Q: What does DD-RSH-CAM give for aluminum on the tungsten site in WO3 (space group P2_1/c)?
A: The E(3+/2+) - E_VBM is 1.12 eV, the E_CBM - E(3+/2+) is 2.75 eV, the E(2-/3-) - E_VBM is 2.40 eV and the E_CBM - E(2-/3-) is 1.47 eV.

Q: What does r2SCAN give for B on C's site next to N on C's site in 4H-SiC (space group P63mc) (in its lowest form at each charge) (remark: its two charges lie on unlike sites or axes; not checked against measurements)?
A: The E(+/0) - E_VBM is 0.08 eV, the linear pressure coefficient of ε(+1/0) − E_VBM is 1 meV/GPa and the pressure coefficient of the (+1/0) transition level relative to the conduction band, as depth below the CBM is 1 meV/GPa.

Q: What does r²SCAN+rVV10 + SOC give for Si_BV_N centre in freestanding single-layer hexagonal BN (remark: such values missed their lab check)?
A: The E(2+/+) - E_VBM is -1.59 eV, the absolute (+2/+1) transition level (vacuum level = 0) is -7.63 eV, the E(+/0) - E_VBM is 0.62 eV, the absolute (+1/0) transition level (vacuum level = 0) is -5.42 eV, the E(0/-) - E_VBM is 4.25 eV and the absolute (0/-1) transition level (vacuum level = 0) is -1.79 eV.

Task: estimate the DD-r²SCAN result for N on O's site in alpha-quartz SiO2 (space group P3221) (in its lowest form at each charge) (remark: not checked against measurements).
Answer: E(+/0) - E_VBM 3.06 eV, linear pressure coefficient of ε(+1/0) − E_VBM -2 meV/GPa and pressure coefficient of the (+1/0) transition level relative to the conduction band, as depth below the CBM 131 meV/GPa

Q: What does DD-RSH-CAM give for a molybdenum interstitial defect in ζ-Nb2O5 (remark: a lower state may be missing; less sure for a partly filled d or f shell; this method missed its lab check)?
A: The E(3+/+) - E_VBM is 3.90 eV, the E_CBM - E(3+/+) is 1.07 eV, the E(+/0) - E_VBM is 4.26 eV and the E_CBM - E(+/0) is 0.71 eV.

Q: What does HSE06 give for Si on O's site in YAG (Y3Al5O12) (space group Ia-3d) (remark: an unsure finite-size correction; the host's gap may be too narrow)?
A: The E(6+/4+) - E_VBM is 2.31 eV and the E_CBM - E(6+/4+) is 3.99 eV.

Q: What does G₀W₀@r²SCAN + r²SCAN relaxation energies give for an argon interstitial defect in HfO2 (space group Pca2_1) (remark: the carriers may be the host's own; a lower state may be missing; a charge may not be stable; the host's gap may be too narrow; the carriers probably lie mostly on the host's atoms; not converged with the cell's size; not checked against measurements)?
A: The E(0/-) - E_VBM is 5.45 eV and the E(-/2-) - E_VBM is 5.13 eV.

Task: estimate the HSE06 result for In on Si's site next to a vacancy of Si in diamond cubic Si (space group Fd-3m) (net spin 0 μB at charge +1 and 1 μB at charge 0) (remark: it has rearranged away from the named sites).
Answer: E(+/0) - E_VBM 0.36 eV and E_CBM - E(+/0) 0.78 eV

Q: What does DD-RSH-CAM give for rhenium on the germanium site in zinc-blende GeSi (space group F-43m) (remark: spin-orbit coupling matters here, and is left out; less sure for a partly filled d or f shell)?
A: The E(0/-) - E_VBM is 0.08 eV and the E_CBM - E(0/-) is 0.93 eV.

Task: estimate the r²SCAN+rVV10 result for SH at the Se site of a free-standing CdI2-type (1T) PtSe2 monolayer (remark: such values missed their lab check).
Answer: E(+/0) - E_VBM 0.77 eV, E_CBM - E(+/0) 0.81 eV, absolute (+1/0) transition level (vacuum level = 0) -5.18 eV, E(0/-) - E_VBM 1.29 eV, E_CBM - E(0/-) 0.28 eV and absolute (0/-1) transition level (vacuum level = 0) -4.66 eV

Experiment gives InP (F-43m) a defect level above the valence band of 41 meV, or 0.041 eV (for Mg, shallow acceptor, cation site) and a defect level above the valence band of 41 meV (for Mg, shallow acceptor).
Q: What does r²SCAN+rVV10 with HSE06 band edges + a hydrogenic model with r²SCAN's band mass give for magnesium on the indium site in InP (remark: this method missed its lab check)?
A: The E(0/-) - E_VBM is 0.04 eV and the E_CBM - E(0/-) is 1.37 eV.

Q: What does dielectric-dependent range-separated hybrid r²SCAN give for substitutional defect (CO)_S in an unsupported 2H-MoS2 monolayer (remark: such values missed their lab check)?
A: The E(+/0) - E_VBM is 0.23 eV, the E_CBM - E(+/0) is 2.52 eV, the absolute (+1/0) transition level (vacuum level = 0) is -6.43 eV, the E(0/-) - E_VBM is 1.71 eV, the E_CBM - E(0/-) is 1.04 eV and the absolute (0/-1) transition level (vacuum level = 0) is -4.95 eV.

Task: estimate the DD-r²SCAN result for an oxygen monovacancy in monoclinic ZrO2 (space group P2_1/c) (O sublattice position coordinated by 3 Zr atoms, mean separation 2.09 Å, total spin magnetization 0 μB (charge state +2), 1 μB (charge state +1)).
Answer: E(2+/+) - E_VBM 4.00 eV and E_CBM - E(2+/+) 2.01 eV

Task: estimate the HSE06 result for arsenic on the tantalum site in B-Ta2O5 (remark: a charge may not be stable; the carriers may be the host's own; the host's gap is unsure).
Answer: E(2+/+) - E_VBM 0.67 eV and E_CBM - E(2+/+) 4.09 eV

Task: estimate the r²SCAN+rVV10 result for C on S's site in free-standing monolayer WSSe (Janus 2H) (remark: such values missed their lab check).
Answer: E(-/2-) - E_VBM 2.38 eV, E_CBM - E(-/2-) -0.53 eV and absolute (-1/-2) transition level (vacuum level = 0) -3.28 eV

Task: estimate the HSE06 result for Co interstitial inside the layer of free-standing monolayer 2H-MoSe2 (remark: the same atoms are lower as another defect; a charge is only barely stable; such values missed their lab check).
Answer: E(+/0) - E_VBM 0.07 eV, E_CBM - E(+/0) 1.91 eV and absolute (+1/0) transition level (vacuum level = 0) -5.65 eV